First-principles data

With r²SCAN, we obtain for LiSrN [Pnma] a high-frequency dielectric constant ε∞ (r2SCAN) of 5.74.
With r²SCAN, we obtain for ordered Hg0.5Zn0.5Cl2 [I-4] a high-frequency dielectric constant ε∞ (r2SCAN) of 3.34.
Calculations on Tl4MoO5 [C2] with r²SCAN yield a high-frequency dielectric constant ε∞ (r2SCAN) of 6.49.
In experiments on GaSb (F-43m), the electronic permittivity is 14.4 (table mostly at 300 K). Calculations on cubic gallium antimonide with r²SCAN yield a high-frequency dielectric constant ε∞ (r2SCAN) of 15.80.
With r²SCAN, we obtain for LiAlSe2 [Pna21] a high-frequency dielectric constant ε∞ (r2SCAN) of 4.55.
With r²SCAN, we obtain for NaIF4 [I4/mcm] a high-frequency dielectric constant ε∞ (r2SCAN) of 2.48.
With r²SCAN, we obtain for BaMg2P2 [P-3m1] a high-frequency dielectric constant ε∞ (r2SCAN) of 7.24.
With r²SCAN, we obtain for NbCs2SbO6 [P21/m] a high-frequency dielectric constant ε∞ (r2SCAN) of 2.95.
With r²SCAN, we obtain for HgSb2O6 [P-31m] a high-frequency dielectric constant ε∞ (r2SCAN) of 4.41.
Calculations on Nb3Na2KO9 [P3c1] with r²SCAN yield a high-frequency dielectric constant ε∞ (r2SCAN) of 4.90.
Calculations on AgSnCl3 [R3c] with r²SCAN yield a high-frequency dielectric constant ε∞ (r2SCAN) of 4.13.
Calculations on thallium magnesium chloride [Pm-3m] with r²SCAN yield a high-frequency dielectric constant ε∞ (r2SCAN) of 3.55.